{"formula": "(11-20)-oriented wurtzite ClLi surface", "case": "5.9 Å film", "xc": "HSE06+D3(BJ)", "IP [eV]": 8.45}
{"formula": "Cu4NaO4", "sg": "P-3m1", "xc": "DFT (PBE)", "calculated band-gap energy [eV]": 0.00}
{"formula": "C3GeSi4", "sg": "P-43m", "case": "neutral C-on-Ge antisite defect (C_Ge), 32-atom cell", "xc": "DFT (PBEsol)", "density of states N(E) averaged over approximately EF ± 0.4 eV [states/eV per atom]": 0.077}
{"formula": "NiAs2", "sg": "Fm-3m", "case": "(110) surface, 8.3 Å film", "xc": "DFT (PBE)", "vacuum work function [eV]": 4.69}
{"formula": "As4Na4PdPt", "sg": "C2/m", "xc": "DFT (PBE)", "formation energy per atom [eV/atom]": -0.44}
{"formula": "ordered InGa0.5Al0.5O3", "sg": "P-6m2", "case": "substitutional Sn on the Al site (Sn_Al), 1 in 4", "xc": "MACE-MPA-0+D3(BJ) (machine-learned potential)", "substitution energy [eV]": 4.10}
{"formula": "Bi2CCa3Ti", "sg": "P-6m2", "case": "substitutional Ge on the Bi site (Ge_Bi), 1 in 8", "xc": "MACE-MPA-0 (machine-learned potential)", "substitution energy [eV]": 0.42}
{"formula": "ordered Cs0.5K0.5HF2", "sg": "I422", "case": "neutral Cs-on-K antisite defect (Cs_K), under -1.5% of biaxial strain in the (001) plane, 32-atom cell, from the pure elements", "xc": "MACE-MPA-0 (machine-learned potential)", "formation energy E_f [eV]": -0.07}
{"formula": "MgCr2S4", "sg": "Fd-3m", "xc": "r2SCAN meta-GGA", "highest spin moment of any atom [μ_B]": 3.066}
{"formula": "Sc2FeO3S", "sg": "P-6m2", "case": "Sb substituting for S, 1 in 4", "xc": "DFT (PBE)", "density of states N(E) averaged over approximately EF ± 0.4 eV [states/eV per atom]": 0.247, "spin polarisation near the Fermi level [%]": -46.54, "total spin moment ms of the cell [μ_B]": 15.45, "highest spin moment of any atom [μ_B]": 3.634}
{"formula": "Al3AsSb2", "sg": "P3m1", "xc": "DFT (PBE)", "a [angstrom]": 4.292, "c lattice constant [angstrom]": 10.52, "density [g/cm³]": 3.951, "mean nearest-neighbour distance [angstrom]": 2.589, "As–neighbour distance averaged over the 4 closest atoms [angstrom]": 2.560}
{"formula": "ordered Hf0.2Zr0.6Ti0.2N", "sg": "Imm2", "xc": "PET-MAD-S 1.6 (machine-learned potential)", "formation energy per atom [eV/atom]": -1.94}
{"formula": "CoMnScV", "sg": "P4mm", "xc": "MACE-MPA-0 (machine-learned potential)", "elastic tensor component C44 [GPa]": 38.48, "polycrystalline Poisson's ratio ν (Hill average)": 0.332, "aggregate compressional wave velocity VP [km s⁻¹]": 5.561, "aggregate shear-wave velocity VS [km s⁻¹]": 2.787, "Debye temperature derived from elastic moduli [K]": 390.3}
{"formula": "Fe3Pt", "case": "(111) surface slab, about 9 Å thick, with Mn for the outermost Fe", "xc": "DFT (PBE)", "mean nearest-neighbour distance [angstrom]": 2.626, "distance between the outermost atomic planes [angstrom]": 6.695, "separation between a replacement atom and the closest atom in the rest of the thin film [angstrom]": 2.644}
{"formula": "HfTe2", "sg": "P-3m1", "case": "freestanding sheet, 1 layer", "xc": "PBE+D3(BJ)", "formation energy per atom [eV/atom]": -0.68}
{"formula": "SnS2", "sg": "Fd-3m", "case": "(001) surface, 10.3 Å film", "xc": "LAK", "remark": "doubtful: it includes the strain energy of another functional's geometry", "surface formation energy [J m-2]": 0.38}